Computed values

Crystal  Symmetry  Case  Method  Result  measured
Na₃Ag₃As₂  R-3m, no. 166  -  HSE06  calculated band gap 0.9 eV  -
RbFeGaF₆  P312, no. 149  +1.2% shear strain between [0001] and [1-100]  PBEsol  largest spin moment on one atom 3.521 μB; shear stress 0.139 GPa  -
Co₃CuNi₂  P3m1, no. 156  -  r2SCAN  density of states within about 0.2 eV of the Fermi level 0.831 states/eV per atom; spin polarisation near the Fermi level -67.55 %; largest spin moment on one atom 1.869 μB  -
ZrPtS4  P2/m  +2% biaxial strain in the (100) plane  rev-vdW-DF2  volume 21 Å³/atom  -
C₄H₁₂Br₄CuN₂  C2/c, no. 15  at 12 GPa  HSE06+D3  longest distance from N to its first shell of neighbours 1.031 Å; change in volume -28.96 %  -
LiAcFeH6  P3m1  -  PBEsol  lowest optical phonon at the zone centre (negative if imaginary) 128.5 cm⁻¹  -
nitrogen (N)  C222₁, no. 20  at 0.5 GPa  HSE06+BSE  binding energy of the lowest direct exciton 6.057 eV; energy of the lowest bright exciton 7.683 eV; onset of strong absorption (10 per μm) 7.613 eV; reflectance at 589 nm 3.115 %; refractive index at 589 nm 1.429  N2 (solid) at ambient pressure: refractive index = 1.22 (4 K)
TaWS₅  C2/c, no. 15  -  r2SCAN  volume 21 Å³/atom  -
HgAl₂Po₄  I-4, no. 82  +3% biaxial strain in the (001) plane  PBEsol  calculated band gap 0.2 eV  -
W₂MoPt  R-3m, no. 166  -  EAM (force field)  volume 17 Å³/atom  -
SrAg₂AuGa₄  I4/mmm, no. 139  -  PBEsol  volume 20 Å³/atom  -
YOs₂Ge₂  I4/mmm, no. 139  -  MACE-MPA-0 (machine-learned potential)  bulk modulus 149 GPa  -